ordered Ba₀.₅Sr₀.₅I₂ in No. 19
functional: r2SCAN+rVV10
compression modulus: 18 GPa

NiCu₇Al₆ intermetallic in No. 166
functional: r2SCAN
mass per unit volume: 6.34 g cm⁻³
formation energy with respect to competing phases: 26 meV per atom
E_coh: 4.11 eV/atom
density of states at the Fermi energy: 0.18 per eV per atom

tin germanide SnGe₂ in No. 164, (011̄2) surface plane
functional: r2SCAN
γ_surf: 0.9 J m⁻²

calcium yttrium germanide Ca₃Y₂Ge₅ in No. 63
functional: r2SCAN
compression modulus: 63 GPa

TaMoC2 in P63/mmc, (10-10) surface
functional: r2SCAN
γ_surf: 2.4 J m⁻²

alpha-Al₄SiC₄, (202̄1) surface plane
functional: r2SCAN+rVV10
remark: may be polar
γ_surf: 2.3 J m⁻²

scandium copper antimonide ScCuSb in No. 216
functional: r2SCAN
ΔHf: -0.6 eV/atom

bismuth diselenide (BiSe₂) in No. 164, (011̄2) surface plane
functional: r2SCAN+rVV10
WF: 5.1 eV

NaBi7Sc8(BO3)16 in R-3
functional: r2SCANh
cell volume per atom: 11 Å^3/atom

α-magnesium orthogermanate
functional: r2SCAN+rVV10
magnetic moment: 0.0 μB per atom

samarium oxycarbonate (Sm₂O₂(CO₃)) in No. 15
functional: r2SCAN, of the electrons alone, at long wavelengths
refr. index: 1.888
Δn: 0.051

KSr₁₅MgAl₇Nb₈O₄₆(O₂) in No. 8
functional: r2SCAN
mass per unit volume: 5.32 g cm⁻³
formation energy with respect to competing phases: 38 meV per atom
E_coh: 6.21 eV/atom

cesium tungsten sulfide CsW₃S₇ in No. 5
functional: HSE06
calculated bandgap energy: 1.8 eV

Ru5ZnAl7 in P-1
functional: r2SCAN
mass per unit volume: 7.20 g cm⁻³
formation energy with respect to competing phases: 61 meV per atom
E_coh: 5.12 eV/atom
density of states at the Fermi energy: 0.29 per eV per atom

Tm₂GeO₅ in No. 15
functional: HSE06
mass per unit volume: 7.43 g cm⁻³
formation energy with respect to competing phases: -4 meV per atom

FeCo2NiPt2 in Cmmm
functional: r2SCAN
magnetic moment: 1.4 μB per atom

Co₃SbTe₂ in No. 63, (021) surface plane
functional: r2SCAN
γ_surf: 0.6 J m⁻²

CaCuBi in P63/mmc, (10-13) surface
functional: r2SCAN+rVV10
γ_surf: 0.8 J m⁻²

RhIrCu₂ intermetallic in No. 129, (104) surface plane
functional: r2SCAN
WF: 5.1 eV

Os₅Pd₂ intermetallic in No. 166
functional: r2SCAN
cell volume per atom: 14 Å^3/atom

calcite-type chromium borate
functional: r2SCAN
shear modulus of elasticity: 125 GPa
Young's modulus (Y): 314 GPa

KMoO₃(OH) in No. 19
functional: r2SCAN
shear modulus of elasticity: 10 GPa
Young's modulus (Y): 25 GPa

delafossite copper aluminum oxide in No. 166
functional: r2SCAN+U
mass per unit volume: 5.12 g cm⁻³
formation energy with respect to competing phases: -43 meV per atom
experiment: density = 5.06 g/cm³ (delafossite)

Mg₂Ti₃Pt₂₃ intermetallic in No. 10
functional: r2SCAN
magnetic moment: 0.0 μB per atom

potassium tellurate (K₂TeO₄) in No. 60
functional: r2SCAN
magnetic moment: 0.0 μB per atom

lithium mercury tin selenide Li₂HgSnSe₄ in No. 31
functional: HSE06
calculated lowest direct bandgap: 1.90 eV
calculated band gap with SOC: 1.77 eV
experiment: band gap = 1.93 eV (single crystal)

thallium indium chloride TlInCl₂ in No. 198, (110) surface plane
functional: r2SCAN+rVV10
γ_surf: 0.3 J m⁻²

NaZr₈In₄Al₂N₄ in No. 25
functional: PBEsol
magnetic moment: 0.0 μB per atom

GeAs2O7 in Pnn2
functional: r2SCAN+rVV10
ΔHf: -1.4 eV/atom

Ca5La2Ti8O24 in Pm
functional: PBE0
calculated band gap with SOC: 4.59 eV
mass per unit volume: 4.57 g cm⁻³
formation energy with respect to competing phases: 24 meV per atom

tantalum tungsten antimonide TaW₄Sb in No. 139
functional: r2SCAN
ΔHf: 0.0 eV/atom

cesium copper vanadium telluride CsCu₂VTe₄ in No. 40
functional: r2SCAN
ΔHf: -0.6 eV/atom